First-principles data

## cubic nickel diphosphide [Pa-3], (001) slab, t_film = 13.5 Å
PBEsol results
mean nearest-neighbour (NN) spacing: 2.180 Å
z_max − z_min of the slab's atomic positions: 11.45 Å
smallest interatomic separation: 2.127 Å

## MoGeSi [Cmcm], (001) slab, t_film = 11.6 Å
PBE results
mean nearest-neighbour (NN) spacing: 2.582 Å
z_max − z_min of the slab's atomic positions: 9.646 Å
smallest interatomic separation: 2.547 Å

## Ru3Pt [Pm-3m], (111) slab, t_film = 4.4 Å
PBEsol results
mean nearest-neighbour (NN) spacing: 2.557 Å
z_max − z_min of the slab's atomic positions: 2.138 Å
smallest interatomic separation: 2.523 Å

## zinc-blende cuprous chloride, (110) slab, t_film = 9.4 Å
r2SCAN results
mean nearest-neighbour (NN) spacing: 2.265 Å
z_max − z_min of the slab's atomic positions: 8.010 Å
smallest interatomic separation: 2.227 Å

## In5P4As [Imm2], (100) surface, 4.2 Å film
PBE results
mean nearest-neighbour (NN) spacing: 2.523 Å
z_max − z_min of the slab's atomic positions: 3.020 Å
smallest interatomic separation: 2.507 Å

## reidite (ZrSiO4) [I41/a], (001) surface, 13.1 Å film
PBEsol results
mean nearest-neighbour (NN) spacing: 1.735 Å
z_max − z_min of the slab's atomic positions: 12.16 Å
smallest interatomic separation: 1.658 Å

## RuRh [R-3m], (11-20) slab, t_film = 6.7 Å
PBEsol results
mean nearest-neighbour (NN) spacing: 2.545 Å
z_max − z_min of the slab's atomic positions: 5.143 Å
smallest interatomic separation: 2.495 Å

## LaRu2Si2 [I4/mmm], (100) slab, t_film = 6.3 Å
PBEsol results
mean nearest-neighbour (NN) spacing: 2.523 Å
z_max − z_min of the slab's atomic positions: 4.231 Å
smallest interatomic separation: 2.328 Å

## Y4CdAs4S [R3m], (11-20) slab, t_film = 9.0 Å
PBE results
mean nearest-neighbour (NN) spacing: 2.682 Å
z_max − z_min of the slab's atomic positions: 7.209 Å
smallest interatomic separation: 2.533 Å

## CoNiSi2 [Pmn21], (010) surface, 5.1 Å film
LDA results
mean nearest-neighbour (NN) spacing: 2.239 Å
z_max − z_min of the slab's atomic positions: 4.264 Å
smallest interatomic separation: 2.232 Å

## HfTe5 (hafnium pentatelluride) [Cmcm], two-dimensional (2D) nanosheet, 2 ML
r2SCAN+D3(BJ) results
mean nearest-neighbour (NN) spacing: 2.882 Å
thickness t measured between outermost atomic centres: 12.72 Å
mean layer spacing: 7.395 Å

## Co2CuAl [C2/c], (001) slab, t_film = 6.2 Å
PBEsol results
mean nearest-neighbour (NN) spacing: 2.412 Å
z_max − z_min of the slab's atomic positions: 4.601 Å
smallest interatomic separation: 2.342 Å

## MoRu [P-6m2], (11-20) slab, t_film = 6.8 Å
r2SCAN results
mean nearest-neighbour (NN) spacing: 2.582 Å
z_max − z_min of the slab's atomic positions: 5.294 Å
smallest interatomic separation: 2.548 Å

## AgInS2 [Pna21], (010) surface, 8.2 Å film
r2SCAN results
mean nearest-neighbour (NN) spacing: 2.445 Å
z_max − z_min of the slab's atomic positions: 7.100 Å
smallest interatomic separation: 2.350 Å

## InAlN2 [Pmn21], (010) slab, t_film = 5.9 Å
PBE results
mean nearest-neighbour (NN) spacing: 1.949 Å
z_max − z_min of the slab's atomic positions: 4.691 Å
smallest interatomic separation: 1.889 Å

## B2 CoFe, (110) slab, t_film = 12.1 Å
PBE results
mean nearest-neighbour (NN) spacing: 2.429 Å
z_max − z_min of the slab's atomic positions: 10.11 Å
smallest interatomic separation: 2.361 Å

## Sn2GePb [P3m1], (11-20) slab, t_film = 6.9 Å
PBE results
mean nearest-neighbour (NN) spacing: 2.910 Å
z_max − z_min of the slab's atomic positions: 5.059 Å
smallest interatomic separation: 2.774 Å

## BaAgAs [P63/mmc], (11-20) surface, 6.8 Å film
r2SCAN results
mean nearest-neighbour (NN) spacing: 2.808 Å
z_max − z_min of the slab's atomic positions: 4.795 Å
smallest interatomic separation: 2.544 Å

## Ti4SiPd [P-6m2], (11-20) slab, t_film = 4.5 Å
PBE results
mean nearest-neighbour (NN) spacing: 2.610 Å
z_max − z_min of the slab's atomic positions: 2.686 Å
smallest interatomic separation: 2.599 Å

## CrNiTe2 [P-3m1], (11-20) slab, t_film = 8.0 Å
PBE results
mean nearest-neighbour (NN) spacing: 2.588 Å
z_max − z_min of the slab's atomic positions: 6.297 Å
smallest interatomic separation: 2.519 Å

## BAlN2, (11-20)-oriented film, ~9 Å thick, indexed on the ordered crystal's axes, outermost Al replaced by Sb
PBEsol results
mean nearest-neighbour (NN) spacing: 1.614 Å
thickness t measured between outermost atomic centres: 8.213 Å
minimum distance d_min from a substitution site to any atom in the rest of the slab: 2.047 Å

## HfZrO4 (hafnium zirconate) [P21/m], (010) slab, t_film = 5.4 Å
PBE results
mean nearest-neighbour (NN) spacing: 2.061 Å
z_max − z_min of the slab's atomic positions: 4.822 Å
smallest interatomic separation: 1.996 Å

## Fe2AlB2 [Cmmm], (100) surface, 8.7 Å film
PBEsol results
mean nearest-neighbour (NN) spacing: 1.976 Å
z_max − z_min of the slab's atomic positions: 7.284 Å
smallest interatomic separation: 1.748 Å

## Rh (metallic rhodium), (11-20)-oriented film, roughly 8 Å in thickness, outermost Rh sites occupied by Mo
PBE results
mean nearest-neighbour (NN) spacing: 2.599 Å
thickness t measured between outermost atomic centres: 6.607 Å
minimum distance d_min from a substitution site to any atom in the rest of the slab: 2.596 Å

## ReVS3Te [Pmn21], two-dimensional (2D) nanosheet, 2 ML
PBE+D3(BJ) results
mean nearest-neighbour (NN) spacing: 2.405 Å
thickness t measured between outermost atomic centres: 9.734 Å
mean layer spacing: 6.304 Å

## CaMgF4 [Cmmm], (010) slab, t_film = 7.1 Å
PBE results
mean nearest-neighbour (NN) spacing: 2.063 Å
z_max − z_min of the slab's atomic positions: 6.372 Å
smallest interatomic separation: 1.959 Å

## Ni3S2 (nickel subsulphide), (10-11)-oriented film, roughly 8 Å in thickness, outermost Ni sites occupied by Cr
PBE results
mean nearest-neighbour (NN) spacing: 2.253 Å
thickness t measured between outermost atomic centres: 6.435 Å
minimum distance d_min from a substitution site to any atom in the rest of the slab: 2.280 Å

## In2S2Se [C2], (100) surface, 4.9 Å film
PBE results
mean nearest-neighbour (NN) spacing: 2.605 Å
z_max − z_min of the slab's atomic positions: 3.570 Å
smallest interatomic separation: 2.555 Å

## Hf3C2N [C2/m], (100) surface, 20.5 Å film
PBEsol results
mean nearest-neighbour (NN) spacing: 2.247 Å
z_max − z_min of the slab's atomic positions: 18.34 Å
smallest interatomic separation: 2.165 Å

## Sb4Se5S, two-dimensional (2D) nanosheet
PBEsol results
mean nearest-neighbour (NN) spacing: 2.602 Å
thickness t measured between outermost atomic centres: 6.889 Å
a-axis lattice constant: 3.907 Å
unit-cell edge length b: 14.06 Å
average distance from S to the nearest atom: 2.487 Å
average distance from Se to the nearest atom: 2.637 Å

## CsK3Cl4 [R-3m], (11-20) surface, 9.2 Å film
PBE results
mean nearest-neighbour (NN) spacing: 3.120 Å
z_max − z_min of the slab's atomic positions: 7.462 Å
smallest interatomic separation: 3.056 Å

## hcp aluminium [P63/mmc], (0001) slab, t_film = 9.4 Å
PBE results
mean nearest-neighbour (NN) spacing: 2.855 Å
z_max − z_min of the slab's atomic positions: 7.044 Å
smallest interatomic separation: 2.855 Å